## amorphous InGaZnO4 (cooled at 3 K/ps), O atom (bonded to 1 In and 2 Ga; 1.71 Å from the defect) at interstitial H (charge +1; as a hydroxyl; nearest metals Zn at 2.4 Å, Zn at 2.4 Å, In at 2.5 Å, Ga at 2.6 Å and Ga at 2.9 Å)
r²SCAN results
remark: not checked against measurements; a learned potential made the glass; includes a lasting rearrangement of the glass; without the cell's charged background, about 0.2 eV higher per unit of positive charge; with the core hole its sign may differ
initial-state chemical shift of the O 1s binding energy from its mean in the defect-free film: -0.08 eV
initial-state chemical shift of the O 1s XPS binding energy from the same atom's defect-free value: 0.33 eV